DFT-LDA gives NiSe [P4$_2$/mmc] (remark: doubtful: the average over energy may be far from the value at the Fermi level itself, and can even change the other way) a density of states within about 0.2 eV of the Fermi energy of 0.685 states/eV per atom.

In the lab, NiAs (P63/mmc) at ambient pressure shows a melting point of 968 °C. DFT (PBEsol) predicts that nickeline (NiAs) [P63/mmc] (at 15 GPa) has a density of states within about 0.2 eV of the Fermi energy of 0.462 states/eV per atom, an average band velocity magnitude at E$_F$ of 6.090 10⁵ m/s and a melting point of 1358 K.

RPBE predicts that CdGeCO [P3m1] has a density of states within about 0.2 eV of the Fermi energy of 0.629 states/eV per atom and an average band velocity magnitude at E$_F$ of 3.022 10⁵ m/s.

DFT (PBEsol) predicts that VGa$_2$ [P6$_2$22] has a density of states within about 0.2 eV of the Fermi energy of 0.866 states/eV per atom.

WC gives KAs$_2$ [Fd-3m] (remark: doubtful) a density of states within about 0.2 eV of the Fermi energy of 0.770 states/eV per atom.

DFT-LDA predicts that B1 VC (at p = 20 GPa) has a density of states within about 0.2 eV of the Fermi energy of 0.493 states/eV per atom and an average band velocity magnitude at E$_F$ of 5.158 10⁵ m/s.

LAK gives O3-LiMoO$_2$ a density of states within about 0.2 eV of the Fermi energy of 0.247 states/eV per atom and an average band velocity magnitude at E$_F$ of 6.731 10⁵ m/s.

vdW-DF-cx gives LiMgPdSn [F-43m] a density of states within about 0.2 eV of the Fermi energy of 0.270 states/eV per atom, an average band velocity magnitude at E$_F$ of 9.771 10⁵ m/s, a G$_{VRH}$ of 38.47 GPa, a polycrystalline Young's modulus (Hill) of 98.56 GPa, a stiffness matrix element C11 of 98.81 GPa and a stiffness matrix element C12 of 63.16 GPa.